First-principles data

- MoOI3 adsorbed on Mo(110) precovered with 8.0 O per nm², 1.12 nm² cell: r2SCAN+rVV10//rev-vdW-DF2 (remark: the same calculation in rev-vdW-DF2 missed its lab check on clean surfaces; the layer rearranges into a higher form than its reference, and a lower one may exist) adsorption energy (negative if bound) -5.08 eV
- Ru at the coincidence interface of Mo(110) with TiN(001), one solute atom per 0.84 nm², matched at 12:10 surface cells, rotated by 26.2°, TiN strained by -1.9% and -4.1%: GGA-PBEsol (remark: not checked against measurements; an idealized interface, with no sites tried inside the TiN) segregation energy from a substitutional site in bulk Mo (negative if bound) (most stable site) -0.77 eV